Calculated properties

Ti4H7 in P-43m by r²SCAN => magnetization M 0.00 Bohr magnetons per atom
cubic VSrO3 by r2SCAN+U => largest local moment 0.87 μ_B, J_s 0.21 T, absolute value of the spin polarization at E_F 100 %, energy by which FM order is favored over the best competing order 5.8 meV per magnetic atom
ZnNiHf2 in Fm-3m by r²SCAN => magnetization M 0.44 Bohr magnetons per atom
PtPdSe2 in Pmmm by r²SCAN => heat of formation -0.37 eV per atom
TaRbSe3 in P6_3mc by r2SCAN+rVV10 => D_calc 5.86 g/cm³, energy relative to competing phases 10 meV/atom, atomisation energy per atom 4.57 eV per atom
TbB2C in Pbam by GGA-PBE => bulk modulus K 179 GPa
Pt3HfB2 in P6/mmm by r²SCAN => atomic volume 13.5 Å3/atom
Ni5O8 in R-3m by r2SCAN+U => atomic volume 9.9 Å3/atom